We ran hybrid DFT (HSE06) on Cs$_8$HBr$_4$Cl$_3$ (R$\bar{3}$m, no. 166) and found that its theoretical band gap with spin-orbit coupling is 4.10 eV.
When Nb$_2$MnSi$_2$ (C2/m, no. 12) is calculated with DFT (r2SCAN), the field gradient Vzz (Mn) is -1.66 ×10²¹ V/m², the field gradient's asymmetry (Mn) is 0.87, the quadrupole coupling size (Mn) is 13.3 MHz and the highest NQR line (Mn) is 3.59 MHz.